Simulation summary

| compound | system | functional | remark | result |
|---|---|---|---|---|
| transition state of the gas-phase oxidative addition Rh(EtCp)(CO) + CH3CH2I → Rh(C2H5)(EtCp)I(CO) | reaction path with spin multiplicity 1 | ωB97X-D3(BJ) | - | r(C–I) for the bond being broken 2.40 Å; order of the breaking carbon-iodine bond from Mayer analysis 0.69; interatomic distance R(Rh-C) of the incipient bond 2.61 Å; Mayer bond order between the bond-forming Rh and C atoms 0.28; interatomic distance R(Rh-I) of the incipient bond 2.63 Å; Mayer bond order between the bond-forming Rh and I atoms 0.62 |
| vapor-phase conversion of Pt(PF3)3 into Pt(C2H5)I(PF3)3 via CH3CH2I oxidative addition | - | ωB97X-D3(BJ) | the path may end in a higher isomer of the product | C···I separation in the product after cleavage of this bond 4.81 Å; residual C···I Mayer bond order in the product after cleavage of that bond 0.16; r(Pt–C) for the bond formed in the product 2.12 Å; Mayer bond order between the newly bonded Pt and C atoms in the product 0.84; r(Pt–I) for the bond formed in the product 2.69 Å; Mayer bond order between the newly bonded Pt and I atoms in the product 0.58 |